DFT results

rev-vdW-DF2//r2SCAN+rVV10 gives the etch step (*Si)2(*SiH)SiH + HCl(g) → (*Si)(*SiH)SiHCl + *SiH (HCl breaking the Si-Si back bond; biaxially strained by +2%) on Si(100)-(2×1):H with one H per dimer atom (cell area 1.23 nm²) (remark: r2SCAN+rVV10 missed its lab check on barriers) a ΔE‡ relative to the adsorbed reactants of 1.15 eV, a TS energy relative to isolated reactants of 0.94 eV, an Ea,rev of 1.23 eV and an overall barrier height (largest energy of any state relative to any preceding state) of 1.15 eV. rev-vdW-DF2//r2SCAN+rVV10 predicts that the reaction O-H* + Al(iBu)3 → O-Al(iBu)2* + isobutane (Al(iBu)3 = triisobutylaluminium) on methylated amorphous SiO₂ with 2.8 × 10¹⁴ Si-CH₃/cm² and 1.4 × 10¹⁴ OH/cm² (SiOCH model) (surface cell area 1.45 nm²) (remark: r2SCAN+rVV10 missed its lab check on barriers; crowded by its periodic images; one patch of a glass that a learned potential made; the slab may have a lower form) has a transition-state energy relative to the adsorbed state of 0.27 eV.